Crystal; Space group; System; Theory; Remark; Result
the reaction C2H5* + O* → C2H4* + OH* on Rh(211); -; -; r²SCAN+rVV10//rev-vdW-DF2; "not checked against measurements; the slab's lower magnetic state isn't used"; reaction energy with each species adsorbed separately -0.63 eV
amorphous SiO2 surface with an OH density of 4.1 nm⁻²; -; "reaction O-H* + RuCpEt(CO)2 → O-RuEt(CO)2* + CpH (RuCpEt(CO)2 = dicarbonyl(cyclopentadienyl)(ethyl)ruthenium) at a full inhibitor layer of (dimethylamino)trimethylsilane (bound by SiMe3(NMe2) + H* → SiC3H9* + C2H7N; 2.8 per nm²), less one molecule per cell,, 1.45 nm² supercell, gas pressure 10 Pa"; transition-state theory on r²SCAN+rVV10; "not checked against measurements; one patch of a glass that a learned potential made; the slab has a lower form; with estimated vibrations"; "lg(k_des/s⁻¹) for gaseous product desorption, T = 250 °C 7.9; log10 γ (γ = reaction probability per collision) at 250 °C -16.3"
EI fragmentation pathway IrS + e⁻ → Ir⁺ + S + 2e⁻ (gas phase); -; -; PBE0-D3(BJ)//ωB97X-D3(BJ); "not checked against measurements; includes a large, rough spin-orbit shift; a ground state's spin is unsure"; thermochemical onset at 0 K 13.07 eV
bare, unpassivated amorphous InGaZnO4; -; "C atom (in C2H6Al; bonded to 3 H and Al) of reacted AlMe3 (split into C2H6Al (on O and Zn) and CH3 (on In)), 0.86 nm⁻² coverage"; r²SCAN ΔSCF on r²SCAN+rVV10 geometries; "its lab check passed, but had no case like this; one small patch, and a learned potential made the glass; other products may be lower"; binding energy E_b of the carbon 1s level with respect to the vacuum level of the surface without adsorbates (calibrated to one measured line) 289.08 eV
[SiO(H2SiO4)(OH)2]²⁻ dianion in the aqueous phase; -; "tetrahedral, singlet, ligand bound by 1 O, protonated at O ×2; ligand, in any protonation state: silicate"; ωB97M-V/SMD//B3LYP-D4 with no outer waters; -; "HOMO energy -9.464 eV; E_LUMO (possibly a diffuse state) 0.753 eV; solvation free energy (continuum model) -902.9 kJ/mol; dipole moment about the center of mass 9.31 D"
P on Se's site in free-standing monolayer InSe; -; -; DFT-HSE06; "a lower bound, as the guest's own compounds aren't counted; not checked against measurements"; "neutral formation energy, In-rich, with P from black P 0.76 eV; neutral formation energy, Se-rich, with P from black P 2.05 eV"
Si(111) with a full layer of H, one on each top Si atom; -; etch step (*Si)Ge(OH)3 → *Si(OH) + Ge(OH)2(g) (Ge(OH)2 leaving), periodic surface cell, 1.15 nm² in area; r²SCAN+rVV10; -; length of the Si–O bond formed in the reaction, in the product geometry 1.66 Å
cubic aluminum monophosphide; F-43m, cubic; twin lamella three spacings thick on (111), two interfaces together, periodic repeat of 57 Å; TASK on r²SCAN geometries; "not checked against measurements; a shift away from the gap comes only from the repetition"; "calculated decrease in band gap -0.017 eV; valence band edge shift with respect to the perfect crystal 0.020 eV; ΔE_c relative to the perfect crystal (positive = higher in energy) 0.037 eV"
gas-phase reaction Si2H6 → SiH3SiH2 + H; -; -; ωB97M(2)//PBE0-D3(BJ); not checked against measurements; Δ_rH(298 K) 374.3 kJ/mol
β-gallium sesquioxide; -; Li_Ga–H_i, charge +1, at a 4-fold site of Ga, Cs symmetry, local vibrational mode: the highest of 2 found about its light atoms, mainly a stretch of O-H; DFT-r2SCAN; further local modes may be missing; "Δω_harm (H→D at the defect) -996.2 cm-1; ν(H)/ν(D) (harmonic, H → D at the defect) 1.374; harmonic wavenumber shift Δν for ¹⁸O-for-¹⁶O substitution at one oxygen atom 0.97 Å from the defect's hydrogen -11.7 cm-1"
clean Cu(100); -; ordered monolayer of the phosphonic acid C18H39O3P (R-PO(OH)2 → RPO3H* + ½ H2, R = octadecyl), areal density 5.26 nm⁻², 2-molecule supercell; rev-vdW-DF2; "this kind of calculation missed its lab check; such tilts were far too large; a proton has passed between the heads, so the equation gives their average form"; mean chain tilt from the substrate normal 26 degrees
gaseous HfF3(OH)⁻; -; doublet, anion of: trifluoro(hydroxo)hafnium; ωB97X-D3(BJ); -; Hirshfeld ρ_s(OH ligand) 0.03
O at an interstitial site in amorphous In-Ga-Zn oxide (In:Ga:Zn = 1:4:1 at. ratio); -; at a site where it rests at charge 0 as a peroxide ion, with O bonded to Ga at 1.84 Å, Zn at 2.04 Å, and O bonded to In at 2.22 Å, Ga at 2.28 Å; DFT-r2SCAN; "a learned potential made the glass; not checked against measurements, and a related check on crystals missed; one site in one model; includes a lasting rearrangement of the glass"; (0/2-) thermodynamic transition level above the valence band edge 0.16 eV
gas-phase dissociative ionization e⁻ + Ge(OMe)4 → Ge(OMe)3 + OCH3⁺ (rearranged) + 2 e⁻; -; -; PBE0-D3(BJ)//ωB97X-D3(BJ); not checked against measurements; thermochemical onset at 0 K 10.98 eV
amorphous In-Ga-Zn-O (In:Ga:Zn = 1:1:2); -; "Ga atom (bonded to 4 O; 3.76 Å from the defect) at an O vacancy (charge 0; the missing O was bonded to 1 In, 1 Ga and 2 Zn; nearest metals Zn at 1.8 Å, Ga at 2.1 Å, In at 2.5 Å, Zn at 2.6 Å and Zn at 2.9 Å)"; LAK on r²SCAN geometries; "such values missed their lab check; a learned potential made the glass"; ⁷¹Ga NMR quadrupolar coupling parameter C_Q -11.9 MHz
cubic molybdenum; Im-3m, cubic; Al-F pair (Al on Mo's site and F off-centre on a vacant Mo site), separated by 1.99 Å, their lattice sites by 2.73 Å, 1 host atom adjacent to both, 3 Mo around F, 108-site supercell; DFT-r2SCAN; -; "shortest fluorine-molybdenum distance 2.22 Å; displacement of F from the ideal lattice site 1.12 Å"
hydroxylated bixbyite Y2O3(111) (3.1 bridging OH per nm²) with adsorbed B2H6; -; coverage 0.52 per nm², reacted: split into BH4 (on Y) and BH2 (on O), 2 B-H bonds opened; ωB97M-V//r²SCAN+rVV10; "not checked against measurements; other products may be lower"; E_ads for reactive adsorption from the gas phase (negative if exothermic) -2.65 eV
orthorhombic YMoC2 (yttrium molybdenum carbide); Pnma, orthorhombic; relaxed using the r2SCAN functional, b the shortest axis and c the longest; LAK + Boltzmann transport with a constant mean free path; "the same calculation in r2SCAN missed its lab check; the mean Hall coefficient's sign depends on the scattering that is assumed"; "weak-field ordinary Hall coefficient at 295 K with the magnetic field along the a axis 1.50 ×10⁻¹⁰ m³/C; ordinary Hall effect (OHE) coefficient in a weak b-axis magnetic field at 295 K (negative for electrons) -6.18 ×10⁻¹⁰ m³/C; R_H (ordinary, B → 0, B ∥ c, T = 295 K, negative if electron-like) 4.15 ×10⁻¹⁰ m³/C; direction-averaged ordinary low-field Hall coefficient R_H at 295 K (negative for electrons) -0.179 ×10⁻¹⁰ m³/C"
the gas-phase reaction SeMe2 + NH3 → SeMe(NH2) + CH4; -; -; transition-state theory on CCSD(T)//ωB97M-V; "not checked against measurements; the barrier from the reactants' complex may be much higher"; "log10 k_eff (s⁻¹) per molecule at 100 Pa co-reactant pressure and 200 °C -37.4; log10 k_eff (s⁻¹) per molecule at 100 Pa co-reactant pressure and 300 °C -30.3; log10 k_eff (s⁻¹) per molecule at 100 Pa co-reactant pressure and 400 °C -25.3"
4H-SiC; P63mc; Ti on Si's site next to a vacancy of C, on the hexagonal site of C and the quasi-cubic site of Si, net spin 0 μB at charge +2 and 1 μB at charge +1; DFT-r2SCAN; -; "generalized coordinate change ΔQ, charge states +2/+1 1.32 amu^½ Å; largest atomic displacement between the +2 and +1 charge states 0.13 Å"
reaction ReOF(g) + e⁻ → ReO⁻(g) + F(g); -; -; PBE0-D3(BJ)//ωB97X-D3(BJ); not checked against measurements; thermochemical onset at 0 K 4.28 eV
bare θ-TaN(0001), ending in Ta; -; etch step HBr(g) → Br (on 3 Ta) + H (on 3 Ta) (HBr breaking its H-Br bond), periodic surface cell, 0.89 nm² in area; r²SCAN+rVV10; "its electronic state is in doubt; the surface is metastable, as it has a lower form"; ΔE_ZPE for the reaction, from isolated reactants to product 0.07 eV
initially bare W(110), then modified (added H: 3.5 per nm²); -; recoil ejection of H from the surface, kick along the outward normal to the H atom, which has 3 H-W bonds to the surface and is outermost, 0.85 nm² cell at 0 K; PBEsol on r²SCAN geometries; the same calculation in r2SCAN missed its lab check on differences between elements' cohesive energies; E_removal (neutral H to infinite separation, unrelaxed) 3.31 eV
Ir(MeCp)(chd) adsorbed on Ir(111) precovered with 5.6 CO per nm²; -; 1.61 nm² cell, chd: 1,3-cyclohexadiene; rev-vdW-DF2; includes a transfer of charge that depends on the cell, and is probably overstated; "longest Ir–C bond in the adsorbed species 2.28 Å; maximum C-C bond length within the adsorbate 1.54 Å"
germanium–arsenic neutral-atom pair in isolation; -; lowest-lying state found, measured from the free-atom dissociation limit; scalar-relativistic MP2; not checked against measurements; "interaction energy at a separation of 0.7 Å 543.7 eV; interaction energy at a separation of 0.8 Å 304.3 eV; interaction energy at a separation of 0.9 Å 177.6 eV; interaction energy at a separation of 1 Å 107.9 eV; interaction energy at a separation of 1.1 Å 67.32 eV; interaction energy at a separation of 1.2 Å 42.31 eV"
gaseous SO2(OH)⁻; -; singlet, anion of: hydroxodioxosulfur; ωB97X-D3(BJ); -; "S partial atomic charge (Hirshfeld) 0.19 e; lowest partial atomic charge (Hirshfeld) on a lone oxygen attached to the central sulfur -0.48 e; maximum Hirshfeld charge among terminal O ligands on the S center -0.47 e; Hirshfeld charge of the hydroxo ligand -0.24 e"
clean Ru(0001); -; "reaction HfCp(NMe2)3 → Hf(C5H5)(NMe2)2* + NMe2* (HfCp(NMe2)3 = (cyclopentadienyl)tris(dimethylamido)hafnium) at a full inhibitor layer of ethanethiol (bound by EtSH → C2H5S* + ½ H2; 6.3 per nm²), 1.57 nm² supercell, gas pressure 10 Pa"; transition-state theory on r²SCAN+rVV10; "not checked against measurements; from a constrained structure, not a true saddle; the final products' energy is unknown; with estimated vibrations"; "log10(net TOF / s⁻¹) at 150 °C, without competing reactions -67.8; log10(net TOF / s⁻¹) at 250 °C, without competing reactions -56.2; log10(net TOF / s⁻¹) at 350 °C, without competing reactions -48.3"
zinc-blende AlAs; F-43m; H on As's site, neutral, H relaxed off the site, like an interstitial beside a vacancy, 1e20 defects/cm³, 300 K, relaxation-time approximation; r²SCAN + T-matrix and Boltzmann transport; this method missed its lab check; "ν at 50% cumulative κ_L 1.4 THz; phonon mean-free-path threshold below which 50% of heat conduction occurs 280 nm"
the reaction SiCl2N(CH3)2* → N(CH3)2* + SiCl2* on Si/Ti-terminated C54-TiSi2(131) (axes a < b < c); -; -; RPBE//rev-vdW-DF2; not checked against measurements; reaction energy with each species adsorbed separately -0.62 eV
amorphous In-Ga-Zn-O (In:Ga:Zn = 3:1:2); -; In atom (bonded to 5 O at 2.06 to 2.29 Å), defect-free, melt-quenched sample 1; r²SCAN with semicore states; "such values missed their lab check, which had only other elements; a learned potential made the glass"; ¹¹⁵In NMR quadrupolar coupling parameter C_Q -264 MHz
solid Co(C7H10N2)2(C8H5F3NO)2 (C7H10N2 has SMILES CN(C)c1ccncc1, C8H5F3NO has SMILES [O-]C(=Cc1ccccn1)C(F)(F)F); -; molecular solid, space group: P-1, formula units per primitive cell: 1; PBE0-D4//rev-vdW-DF2; "the same calculation in rev-vdW-DF2 missed its lab check on differences between like compounds; melting and decomposition are ignored; this method overstates metal-organics' vapor pressures, on average over tenfold; a free molecule has an imaginary mode; a very soft mode may overstate the entropy and pressure"; "common logarithm of the equilibrium vapor pressure in Pa at 25 °C -13.5; common logarithm of the equilibrium vapor pressure in Pa at 275 °C 2.5; common logarithm of the equilibrium vapor pressure in Pa at 325 °C 4.1; common logarithm of the equilibrium vapor pressure in Pa at 375 °C 5.4; T_sub at a vapor pressure of 1 Torr 538 K"
cubic titanium(III) nitride; Fm-3m, cubic; cleavage on the (111) plane, stepped cleavage, 5.98 × 5.98 Å surface cell, γ = 60°; DFT-r2SCAN; "not checked against measurements; r2SCAN probably overstates the clean faces' magnetism"; relaxed cleavage energy (sum over both faces, most stable structure found in r2SCAN) 5.67 J m-2